With strained cells' levels (r2SCAN, without spin-orbit coupling), we obtain for Ga2Sr3P4 (C2/c) a valence-band deformation potential of 2.0 eV. Calculations on In2MgCu2S5 (Cm) with strained cells' levels (r2SCAN, without spin-orbit coupling) yield a valence-band deformation potential of 1.6 eV. Calculations on 2H-silver gallium oxide with strained cells' levels (r2SCAN, without spin-orbit coupling) yield a valence-band deformation potential of 3.8 eV. With strained cells' levels (r2SCAN, without spin-orbit coupling), we obtain for chalcopyrite-type zinc tin phosphide a valence-band deformation potential of 1.9 eV. Calculations on Bi3AlS6 (P21/m) (temperature: 600, bands: hse06, carriers: holes, doping: 19) with strained cells' levels (r2SCAN, without spin-orbit coupling) yield a valence-band deformation potential of 1.8 eV. Calculations on Si2BP (I-42d) with strained cells' levels (r2SCAN, without spin-orbit coupling) yield a valence-band deformation potential of 3.1 eV. Calculations on PS2 (P21) with strained cells' levels (r2SCAN, without spin-orbit coupling) yield a valence-band deformation potential of 1.0 eV. With strained cells' levels (r2SCAN, without spin-orbit coupling), we obtain for BiRhSe (P213) a valence-band deformation potential of 1.8 eV. Calculations on ZnSeO3·H2O (P2_1/c) with strained cells' levels (r2SCAN, without spin-orbit coupling) yield a valence-band deformation potential of 1.0 eV. Calculations on TaMg2N3 (Cmc2_1) with strained cells' levels (r2SCAN, without spin-orbit coupling) yield a valence-band deformation potential of 3.2 eV. Calculations on As2Te2Se (R-3m) (temperature: 900, bands: hse06, carriers: holes, doping: 19) with strained cells' levels (r2SCAN, without spin-orbit coupling) yield a valence-band deformation potential of 2.8 eV. Calculations on stannite Cu2ZnSiTe4 (I-42m) with strained cells' levels (r2SCAN, without spin-orbit coupling) yield a valence-band deformation potential of 2.0 eV. Calculations on Bi2Ba4O (I4mm) with strained cells' levels (r2SCAN, without spin-orbit coupling) yield a valence-band deformation potential of 2.5 eV. Calculations on AlCdSbSe (I2_12_12_1) (temperature: 600, bands: hse06, carriers: holes, doping: 19) with strained cells' levels (r2SCAN, without spin-orbit coupling) yield a valence-band deformation potential of 2.3 eV. With strained cells' levels (r2SCAN, without spin-orbit coupling), we obtain for Nowotny–Juza lithium zinc arsenide a valence-band deformation potential of 1.8 eV. With strained cells' levels (r2SCAN, without spin-orbit coupling), we obtain for GaCd2AgTe4 (I-42m) (temperature: 900, bands: hse06, carriers: holes, doping: 19) a valence-band deformation potential of 2.5 eV. With strained cells' levels (r2SCAN, without spin-orbit coupling), we obtain for ZnSiAsP (I2_12_12_1) a valence-band deformation potential of 1.7 eV. Calculations on In2S3 (R-3c) with strained cells' levels (r2SCAN, without spin-orbit coupling) yield a valence-band deformation potential of 0.7 eV. With strained cells' levels (r2SCAN, without spin-orbit coupling), we obtain for ordered Sn0.875Ge0.125O2 (Immm) a valence-band deformation potential of 1.4 eV. With strained cells' levels (r2SCAN, without spin-orbit coupling), we obtain for Ca2AsBr (R-3m) (temperature: 900, bands: hse06, carriers: holes, doping: 19) a valence-band deformation potential of 2.1 eV. Calculations on BiBa3BO3 (P6_3/mmc) with strained cells' levels (r2SCAN, without spin-orbit coupling) yield a valence-band deformation potential of 1.9 eV. With strained cells' levels (r2SCAN, without spin-orbit coupling), we obtain for InAgBa2O4 (P4/mbm) (temperature: 600, bands: hse06, carriers: holes, doping: 19) a valence-band deformation potential of 2.0 eV. Calculations on Na3TeF (Pm-3m) (temperature: 900, bands: hse06, carriers: holes, doping: 19) with strained cells' levels (r2SCAN, without spin-orbit coupling) yield a valence-band deformation potential of 2.7 eV. With strained cells' levels (r2SCAN, without spin-orbit coupling), we obtain for lead metagermanate (R-3) a valence-band deformation potential of 1.0 eV.